Calculated properties

1. CoAlF5 in Immm, No. 71: DFT-PBEsol ρ 3.741 g/cm³, average nearest-neighbour interatomic distance 1.812 Å, a 3.531 Å, lattice constant b 6.141 Å, unit cell dimension c 7.406 Å, mean Co-site bond distance (CN = 2) 1.910 Å